First-principles data

HSE06 (partly with r²SCAN force constants) + T-matrix and Boltzmann transport predicts that Br on C's site in 4H-SiC (space group P63mc) (4H polytype, hexagonal (h) C site, charge +3, no free-carrier scattering, 1e20 defects/cm³, averaged over directions) (remark: the same calculation in r2SCAN missed its lab check on dopants that give free carriers; the defect's scattering is probably a little low; from a small supercell, whose images affect the defect strongly) has a lattice thermal conductivity κ_L at 300 K including only the force-constant perturbation of the defect of 284 W m-1 K-1.